formula; case; functional; remark; result
reduced-density amorphous InGaZnO₄ (ρ = 5.53 g cm⁻³); "Zn atom (bonded to 4 O; 2.36 Å from the defect) at interstitial H (charge -1; as a hydroxyl; nearest metals Zn at 2.4 Å, Ga at 2.4 Å, Ga at 2.5 Å, Ga at 2.6 Å and In at 2.7 Å)"; HSE06 on r2SCAN geometries; "such values missed their lab check; a learned potential made the glass; metals trap two of the electrons, and in HSE06 such forms are almost never as stable as charge +1; includes a lasting rearrangement of the glass"; quadrupole coupling C_Q of ⁶⁷Zn 15.8 MHz
amorphous Ga-Zn oxide (Ga:Zn = 1:5); "Zn atom (bonded to 3 O; 3.36 Å from the defect) at interstitial H (charge +1; as a hydroxyl; nearest metals Zn at 2.3 Å, Zn at 2.4 Å, Zn at 2.5 Å, Zn at 2.7 Å and Zn at 2.7 Å)"; LAK on r2SCAN geometries; "such values missed their lab check; a learned potential made the glass; includes a lasting rearrangement of the glass"; quadrupole coupling C_Q of ⁶⁷Zn 53.7 MHz
In-Ga-Zn oxide (amorphous, 4:2:3 metal atomic ratio); Zn atom (bonded to 4 O at 1.90 to 2.24 Å), defect-free, melt-quenched sample 6; r2SCAN; "such values missed their lab check; a learned potential made the glass; the sign means little, as η is near 1"; "quadrupole coupling C_Q of ⁶⁷Zn 30.4 MHz; field-gradient asymmetry η 0.91"
In-Ga-Zn oxide (amorphous, 1:1:4 metal atomic ratio); "Zn atom (bonded to 4 O; 2.90 Å from the defect) at interstitial H (charge -1; as H on metal; nearest metals Zn at 1.6 Å, Zn at 1.9 Å, Zn at 2.6 Å, Zn at 2.8 Å and Zn at 2.9 Å)"; LAK on r2SCAN geometries; "such values missed their lab check; a learned potential made the glass; usually not the lowest form at this charge; includes a lasting rearrangement of the glass"; quadrupole coupling C_Q of ⁶⁷Zn 23.3 MHz
amorphous In-Zn mixed oxide with a molar In-to-Zn ratio of 1:3; "Zn atom (bonded to 4 O; 3.93 Å from the defect) at an O vacancy (charge 0; the missing O was bonded to 1 In and 3 Zn; nearest metals Zn at 1.8 Å, Zn at 1.8 Å, Zn at 1.8 Å, In at 2.2 Å and Zn at 3.1 Å)"; LAK on r2SCAN geometries; "such values missed their lab check; a learned potential made the glass; includes a lasting rearrangement of the glass"; quadrupole coupling C_Q of ⁶⁷Zn 20.2 MHz
amorphous In-Zn mixed oxide with a molar In-to-Zn ratio of 1:5; Zn atom (bonded to 4 O at 1.94 to 2.03 Å), defect-free, melt-quenched sample 2; HSE06 on r2SCAN geometries; "such values missed their lab check; a learned potential made the glass"; quadrupole coupling C_Q of ⁶⁷Zn 20.2 MHz
In-Ga-Zn oxide (amorphous, 1:1:2 metal atomic ratio); "Zn atom (bonded to 4 O; 3.03 Å from the defect) at interstitial H (charge -1; as a hydroxyl; nearest metals Zn at 2.4 Å, Zn at 2.4 Å, Zn at 2.5 Å, Ga at 2.8 Å and In at 3.0 Å)"; r2SCAN; "such values missed their lab check; a learned potential made the glass; it may ionize in a larger cell; metals trap two of the electrons, and in HSE06 such forms are almost never as stable as charge +1"; "quadrupole coupling C_Q of ⁶⁷Zn -12.3 MHz; field-gradient asymmetry η 0.70"
In-Ga-Zn oxide (amorphous, 1:3:6 metal atomic ratio); Zn atom (bonded to 3 O at 1.84 to 1.92 Å), defect-free, melt-quenched sample 3; HSE06 on r2SCAN geometries; "such values missed their lab check; a learned potential made the glass"; quadrupole coupling C_Q of ⁶⁷Zn 58.3 MHz